Calculated properties

| crystal | symmetry | theory | compression modulus [GPa] |
|---|---|---|---|
| Cu2SiF8 | C2/m, no. 12 | r2SCAN+U+rVV10 | 47 |
| Zn10Pd9 | Immm, no. 71 | r2SCAN | 157 |
| Rb4Al2O5 | P21/c | r2SCAN | 48 |
| Ir2CdSe4 | Fd-3m, no. 227 | r2SCAN | 100 |
| BaCu14O8 | P3121 | r2SCAN+U | 75 |
| Nb2Ta9HfC6 | P31m, no. 157 | r2SCAN | 257 |
| CaMg2Sb2 | P-3m1 | r2SCAN | 43 |
| Al3W4B4 | P42/nmc, no. 137 | r2SCAN+rVV10 | 262 |
| Os5Sc15C19 | Cm, no. 8 | r2SCAN+rVV10 | 198 |
| Y3Al5Si | P-62m | PBEsol | 74 |
| Mo2V2Sc3CaC8 | P3m1, no. 156 | PBEsol | 215 |
| InIr3B | Pm-3m, no. 221 | r2SCAN | 256 |
| Sc2O | C2/c | PBEsol | 113 |
| ScSiS3 | R-3, no. 148 | r2SCAN | 26 |
| CdDyCsSe3 | Cmcm, no. 63 | r2SCAN+rVV10 | 28 |
| Y3Ta3NiOsIr4Sb6 | Pmm2 | r2SCAN | 143 |
| In2YNdO6 | P31m, no. 157 | r2SCAN+rVV10 | 156 |
| CuSi2O5 | Pnnm, no. 58 | r2SCAN | 31 |
| CoVAs | F-43m, no. 216 | r2SCAN | 160 |
| K2Ba3Ta2W2O15 | P-3m1 | r2SCAN | 87 |
| SnScS3 | R-3, no. 148 | r2SCAN+rVV10 | 47 |
| ordered BeGe0.5Si0.5N2 | P21, no. 4 | r2SCAN | 222 |
| CdGe6Te7 | R3m, no. 160 | r2SCAN+rVV10 | 40 |
| cubic VSrO3 | Pm-3m, no. 221 | r2SCAN | 198 |
| AlIr2O6 | Pbcn | r2SCAN | 243 |
| NbFeBiNaO6 | R3, no. 146 | r2SCAN+U | 105 |
| VCaO3 | P-1, no. 2 | r2SCAN+U | 136 |
| HgMg2Te3 | Cc, no. 9 | r2SCAN+rVV10 | 40 |
| CoFe2 | P4/mmm, no. 123 | r2SCAN | 196 |
| VSc3O | P4/mmm, no. 123 | r2SCAN | 97 |
| ordered Cd0.6Zn0.4Te0.2Se0.8 | Imm2, no. 44 | r2SCAN+rVV10 | 55 |
| Na4Al4Si19 | I-43m | r2SCAN | 75 |